HSE06 on r²SCAN geometries run on amorphous InGaZnO4, O atom (bonded to 2 Ga and 1 Zn; 3.97 Å from the defect) at an O vacancy holding one H (charge -1; as H on metal; the missing O was bonded to 1 In and 3 Ga; nearest metals Ga at 2.0 Å, Ga at 2.2 Å, Ga at 2.5 Å, In at 2.5 Å and In at 2.9 Å) (remark: such values missed their lab check; a learned potential made the glass; metals trap two of the electrons, and in HSE06 such forms are almost never as stable as charge +1) finished: quadrupole coupling C_Q of ¹⁷O = 4.89 MHz
r²SCAN with semicore states run on a-In–Ga–Zn–O with cation ratio In:Ga:Zn = 4:2:3, O atom (bonded to 2 In, 1 Ga and 1 Zn at 1.87 to 2.22 Å), pristine structure from quench run 3 (remark: such values missed their lab check; a learned potential made the glass) finished: quadrupole coupling C_Q of ¹⁷O = 2.88 MHz
LAK on r²SCAN geometries run on non-crystalline In-Zn oxide of metal composition In:Zn = 2:1, O atom (bonded to 2 In and 2 Zn; 3.82 Å from the defect) at interstitial H (charge -1; as a hydroxyl; nearest metals In at 2.3 Å, Zn at 2.3 Å, In at 2.4 Å, In at 2.5 Å and In at 2.9 Å) (remark: such values missed their lab check; a learned potential made the glass; it may ionize in a larger cell; metals trap two of the electrons, and in HSE06 such forms are almost never as stable as charge +1; includes a lasting rearrangement of the glass) finished: quadrupole coupling C_Q of ¹⁷O = 3.71 MHz
LAK on r²SCAN geometries run on a-In–Ga–Zn–O with cation ratio In:Ga:Zn = 2:1:2, O atom (bonded to 1 In and 3 Zn at 1.91 to 2.14 Å), pristine structure from quench run 1 (remark: such values missed their lab check; a learned potential made the glass) finished: quadrupole coupling C_Q of ¹⁷O = 1.51 MHz